Calculated properties

Within r2SCAN+rVV10, hexagonal HISeSr in P6₃mc, no. 186 is found to have a D_calc of 3.91 g cm⁻³, a ΔE vs. competing phases of 35 meV per atom and a cohesive energy of 3.40 eV/atom.
Within r²SCAN, tetragonal N₂ScZr in P4/mmm, no. 123 is found to have a ΔEf of -2.11 eV/atom.
triclinic CMn₂O₆Pb in P1, no. 1 was studied in HSE06, where its bandgap calculated with the HSE06 hybrid functional equals 2.55 eV.
orthorhombic Co₂Y₂Zn in Immm, no. 71 was studied in r²SCAN, where its D_calc equals 6.44 g cm⁻³, its ΔE vs. competing phases equals 55 meV per atom, its cohesive energy equals 4.01 eV/atom and its Fermi-level density of states equals 0.56 per eV per atom.
triclinic BrClI₆ in P1, no. 1 was studied in r2SCAN+D4, where its D_calc equals 4.54 g cm⁻³ and its ΔE vs. competing phases equals 38 meV per atom.
Within r2SCAN+rVV10, rhombohedral Ba₃Pb₄Te₇ in R3, no. 146 is found to have a volume of 38.1 Å³ per atom.
Within PBE, pyroxene-type BiGaO₃ is found to have a D_calc of 7.47 g cm⁻³, a ΔE vs. competing phases of 4 meV per atom and a cohesive energy of 4.42 eV/atom.
Within rev-vdW-DF2, Lu3SeI7 in P3m1 is found to have a volume of 37.7 Å³ per atom.